Simulation summary

| crystal | system | functional | remark | barrier to hop into a neighbouring Ta vacancy [eV] |
|---|---|---|---|---|
| amorphous Ni$_{50}$Ta$_{50}$ with one Ta atom replaced by Si | site-averaged | PBEsol on r2SCAN geometries | not checked against measurements; a learned potential made the glass; only 2 sites gave a value; sites were chosen for an easy hop of the host's atom | 0.50 |
| Sb on Ta's site in amorphous Ta50Si20N30 | mean over sites | r2SCAN | not checked against measurements; a learned potential made the glass; sites were chosen for an easy hop of the host's atom | 0.37 |